At the r2SCAN molecular dynamics level, the recoil ejection of OH from the surface of a-HfO<sub>2</sub> with an areal OH density of 6.7 nm⁻² (recoil: 8.147 eV to whole OH, direction: outward normal, O-Hf bonds to surface: 2, depth of group's O below highest atom: 1.41 Å, cell: 1.19 nm², temperature: 0 K, one trajectory) (remark: a learned potential made the glass) shows a potential energy gained by the system at time 5.73 fs of 1.15 eV, a potential energy gained by the system at time 12.15 fs of 2.92 eV, a potential energy gained by the system at time 18.32 fs of 3.93 eV, a potential energy gained by the system at time 26.68 fs of 4.72 eV, a potential energy gained by the system at time 37.16 fs of 5.42 eV and a potential energy gained by the system at time 47.66 fs of 5.89 eV.